{"compound": "Ca-doped polar orthorhombic (Pca2_1) ZrO₂ with Ca on 3.12% of cation sites, compensating vacancies on 1.56% and uncompensated vacancies on 1.56% of the O sites", "system": "0 GPa, Zr₃₁CaO₆₂ quasirandom supercell, single configuration, single domain, 1-axis on the long axis, 3-axis on the polarization vector as defined from cubic fluorite", "method": "r2SCAN+rVV10", "remark": "not checked against measurements", "piezoelectric coefficient d33 [pm/V]": -3.1, "piezoelectric coefficient d31 [pm/V]": -0.7, "piezoelectric coefficient d32 [pm/V]": -3.4, "piezoelectric coefficient d15 [pm/V]": -1.8, "piezoelectric coefficient d24 [pm/V]": 9.0, "effective piezoelectric coefficient d33,f of a clamped film along c [pm/V]": -4.51}